ZnRh2In intermetallic (Fm-3m), constrained to the LiRh2In lattice
functional: PBEsol+D3(BJ)-ATM
remark: without LO-TO splitting
maximum zone-center phonon frequency (no LO-TO splitting): 230 cm⁻¹

rutile-type ZrO2, biaxial ε_∥ = +3%, (001) plane
functional: HSE12s
calculated energy band gap: 5.31 eV
measured: ZrO2 (phase not stated): band gap 5.8 eV (gate oxide)

RhAu2Zn4 intermetallic (I4/mmm)
functional: DFT (LDA)
density of states N(E) averaged over approximately E_F ± 0.2 eV: 0.309 states/eV per atom

RuBa2BO6 (Fm-3m)
functional: DFT (r2SCAN)
remark: not the ground state
formation enthalpy: -1.78 eV atom⁻¹